{"formula": "Hf₃CoPt₂SnSb₂", "sg": "No. 44", "case": "neutral vacancy on the Co sublattice (V_Co), Co-rich conditions", "xc": "DFT (r2SCAN)", "defect formation enthalpy ΔHf [eV]": 1.24}
{"formula": "TiRe₅N₃", "sg": "No. 186", "case": "neutral vacancy on the N sublattice (V_N), N-rich conditions", "xc": "DFT (r2SCAN)", "defect formation enthalpy ΔHf [eV]": 0.76}
{"formula": "Rb₃Ac₂AuS₄", "sg": "No. 166", "case": "neutral vacancy on the S sublattice (V_S), S-rich conditions", "xc": "DFT (r2SCAN)", "defect formation enthalpy ΔHf [eV]": 5.16}
{"formula": "Li6CdZn5V5SbO24", "sg": "P1", "case": "neutral O vacancy, O-rich", "xc": "DFT (PBEsol)", "defect formation enthalpy ΔHf [eV]": 1.58}
{"formula": "Cs₃TaTe₄", "sg": "No. 62", "case": "neutral vacancy on the Te sublattice (V_Te), Te-rich conditions", "xc": "r2SCAN+rVV10", "defect formation enthalpy ΔHf [eV]": 3.23}
{"formula": "ZnSnP₂ (zinc tin phosphide)", "sg": "No. 8", "case": "neutral vacancy on the Zn sublattice (V_Zn), Zn-rich conditions", "xc": "DFT (r2SCAN)", "defect formation enthalpy ΔHf [eV]": 3.19}
{"formula": "Nb₃Ga", "sg": "No. 123", "case": "neutral vacancy on the Nb sublattice (V_Nb), Nb-rich conditions", "xc": "DFT (r2SCAN)", "defect formation enthalpy ΔHf [eV]": 1.24}
{"formula": "MnScTiO4", "sg": "Imma", "case": "neutral O vacancy, O-rich", "xc": "DFT (r2SCAN)", "defect formation enthalpy ΔHf [eV]": 6.01}
{"formula": "CaTh4(AsO4)6", "sg": "I-4m2", "case": "neutral O vacancy, O-rich", "xc": "DFT (r2SCAN)", "defect formation enthalpy ΔHf [eV]": 1.89}
{"formula": "spinel Y₂CdS₄", "case": "neutral vacancy on the S sublattice (V_S), S-rich conditions", "xc": "DFT (r2SCAN)", "defect formation enthalpy ΔHf [eV]": 3.86}
{"formula": "CuAlGeSiP₄", "sg": "No. 7", "case": "neutral vacancy on the Cu sublattice (V_Cu), Cu-rich conditions", "xc": "DFT (r2SCAN)", "defect formation enthalpy ΔHf [eV]": 1.49}
{"formula": "LiAlO2", "sg": "Fd-3m", "case": "neutral O vacancy, O-rich", "xc": "DFT (r2SCAN)", "defect formation enthalpy ΔHf [eV]": 7.36}
{"formula": "BeWO₄ (beryllium tungstate)", "sg": "No. 216", "case": "neutral vacancy on the W sublattice (V_W), W-rich conditions", "xc": "DFT (r2SCAN)", "defect formation enthalpy ΔHf [eV]": 13.87}
{"formula": "bismuthinite (bismuth sulfide)", "sg": "No. 62", "case": "neutral vacancy on the S sublattice (V_S), S-rich conditions", "xc": "DFT (r2SCAN)", "defect formation enthalpy ΔHf [eV]": 1.81}
{"formula": "CaCdTeO₅", "sg": "No. 5", "case": "neutral vacancy on the O sublattice (V_O), O-rich conditions", "xc": "DFT (r2SCAN)", "defect formation enthalpy ΔHf [eV]": 2.13}
{"formula": "Bi2HgO2SeS", "sg": "Pmm2", "case": "neutral Bi vacancy, Bi-rich", "xc": "DFT (r2SCAN)", "defect formation enthalpy ΔHf [eV]": 2.89}
{"formula": "ordered Ti₁₃Ta₁.₅Nb₁.₅N₁₆", "sg": "No. 160", "case": "neutral vacancy on the N sublattice (V_N), N-rich conditions", "xc": "DFT (r2SCAN)", "defect formation enthalpy ΔHf [eV]": 2.09}
{"formula": "InSiO₂(AsO₄)", "sg": "No. 5", "case": "neutral vacancy on the O sublattice (V_O), O-rich conditions", "xc": "DFT (r2SCAN)", "defect formation enthalpy ΔHf [eV]": 2.33}
{"formula": "CaY4W2O12", "sg": "C2/m", "case": "neutral W vacancy, W-rich", "xc": "DFT (r2SCAN)", "defect formation enthalpy ΔHf [eV]": 4.03}
{"formula": "M-type LuTaO4", "sg": "C2/c", "case": "neutral Ta vacancy, Ta-rich", "xc": "DFT (r2SCAN)", "defect formation enthalpy ΔHf [eV]": 14.42}
{"formula": "Hf₅N₂", "sg": "No. 15", "case": "neutral vacancy on the N sublattice (V_N), N-rich conditions", "xc": "DFT (r2SCAN)", "defect formation enthalpy ΔHf [eV]": 3.93}
{"formula": "K₁₈Ni₁₀Sn₁₁O₄₀", "sg": "No. 1", "case": "neutral vacancy on the Sn sublattice (V_Sn), Sn-rich conditions", "xc": "r2SCAN+U", "defect formation enthalpy ΔHf [eV]": 1.33}
{"formula": "SrHfAsN", "sg": "No. 129", "case": "neutral vacancy on the N sublattice (V_N), N-rich conditions", "xc": "DFT (r2SCAN)", "defect formation enthalpy ΔHf [eV]": 4.01}
{"formula": "Bi₂MgTe₄", "sg": "No. 12", "case": "neutral vacancy on the Mg sublattice (V_Mg), Mg-rich conditions", "xc": "r2SCAN+rVV10", "defect formation enthalpy ΔHf [eV]": 3.14}